Simulation summary

We ran DFT-LDA on NaHgSbS4 (I-4) and found that its lowest optical-branch frequency at the BZ center (negative for an imaginary mode) is 41.79 cm⁻¹. When Ga3B4P7 (I-4m2) (-3% biaxial strain in the (100) plane) is calculated with r²SCAN, the lowest optical-branch frequency at the BZ center (negative for an imaginary mode) is 84.99 cm⁻¹. When orthorhombic PbTi2SnO6 (No. 38) is calculated with GGA-PBEsol, the lowest optical-branch frequency at the BZ center (negative for an imaginary mode) is 62.83 cm⁻¹. When tetragonal ZnTl2 (No. 140) (using the ZnIn2 cell parameters) is calculated with PET-OMat-S (machine-learned potential), the lowest optical-branch frequency at the BZ center (negative for an imaginary mode) is 39.38 cm⁻¹. When tetragonal Y4ScAl5 (No. 123) is calculated with PET-OMat-S (machine-learned potential), the lowest optical-branch frequency at the BZ center (negative for an imaginary mode) is 71.46 cm⁻¹. We ran r²SCAN+D3(BJ) on trigonal Sc2CH2 (No. 164) and found that its lowest optical-branch frequency at the BZ center (negative for an imaginary mode) is 219.8 cm⁻¹. We ran MACE-MPA-0 (machine-learned potential) on tetragonal GdSnO (No. 129) and found that its lowest optical-branch frequency at the BZ center (negative for an imaginary mode) is 36.61 cm⁻¹. When orthorhombic CdZn4Se4Te (No. 44) is calculated with r²SCAN, the lowest optical-branch frequency at the BZ center (negative for an imaginary mode) is 36.17 cm⁻¹.